Calculated properties

r²SCAN+U gives Li2ZnMo2O8 (space group P1) a shear modulus G of 13 GPa and a Young's modulus of 33 GPa.
r2SCAN gives Fe2TiAl (space group Fm-3m) a shear modulus G of 113 GPa and a Young's modulus of 283 GPa.
r²SCAN+rVV10 predicts that Li₃Zn₂In₃Se₄S₄ (space group P2₁/m, no. 11) has a shear modulus G of 17 GPa and a Young's modulus of 45 GPa.
r2SCAN gives Mg₂ZnBeSe₄ (space group I-4, no. 82) a shear modulus G of 26 GPa and a Young's modulus of 68 GPa.
r²SCAN+rVV10 gives Tl₂ZnGeTe₄ (space group I-42m, no. 121) a shear modulus G of 16 GPa and a Young's modulus of 40 GPa.
r2SCAN predicts that La2GeTe (space group R-3m) has a shear modulus G of 33 GPa and a Young's modulus of 83 GPa.
r²SCAN+rVV10 predicts that RuAlSb (space group Cmce, no. 64) has a shear modulus G of 44 GPa and a Young's modulus of 119 GPa.
r2SCAN predicts that Mn2Pd5I (space group P-4m2) has a shear modulus G of 21 GPa and a Young's modulus of 54 GPa.
PBEsol predicts that ZrRuB (space group Pmma, no. 51) has a shear modulus G of 142 GPa and a Young's modulus of 356 GPa.
r²SCAN+rVV10 gives RbSr2NCl2 (space group P-3m1) a shear modulus G of 25 GPa and a Young's modulus of 62 GPa.
r2SCAN predicts that ScAu₂ (space group I4/mmm, no. 139) has a shear modulus G of 52 GPa.
r2SCAN gives Pt₂Si₃ (space group P2₁/c, no. 14) a shear modulus G of 85 GPa and a Young's modulus of 218 GPa.
r2SCAN predicts that BaCu₂Si (space group Pmmn, no. 59) has a shear modulus G of 26 GPa and a Young's modulus of 68 GPa.
r2SCAN predicts that Ta2NbAu4 (space group I4/mmm) has a shear modulus G of 62 GPa and a Young's modulus of 167 GPa.
r2SCAN predicts that YNiGe (space group I4₁md, no. 109) has a shear modulus G of 47 GPa and a Young's modulus of 123 GPa.
r2SCAN gives CaPd₂Sn (space group Fm-3m, no. 225) a shear modulus G of 29 GPa and a Young's modulus of 80 GPa.